Within r²SCAN+rVV10//rev-vdW-DF2, breakdown of CCCCC already adsorbed on Al/Ir-terminated IrAl(110) into CCCC* and adsorbed C (remark: the same calculation in rev-vdW-DF2 missed its lab check) is found to have an ETS − EIS, with the adsorbed reactant as initial state of 2.14 eV.